{"compound": "Chevrel-phase Mo3Te4", "system": "element: Te", "method": "r2SCAN+rVV10, harmonic", "min. optical phonon freq. at Γ (DFT-r2SCAN, neg. if imag.) [cm⁻¹]": 61, "highest zone-centre mode frequency from r²SCAN, neglecting LO–TO splitting [cm⁻¹]": 264, "lowest cell-doubling phonon frequency (r2SCAN, negative if imaginary) [cm⁻¹]": 18, "max. imag. phonon freq. (r2SCAN, listed as negative, 0 if none) [cm⁻¹]": 0, "max. phonon freq. (r2SCAN) [cm⁻¹]": 267, "mean phonon wavenumber at the r²SCAN level [cm⁻¹]": 149}
{"compound": "Nb3YO6", "space_group": "P-62m, #189", "method": "HSE06", "calculated E_g (direct) [eV]": 2.25}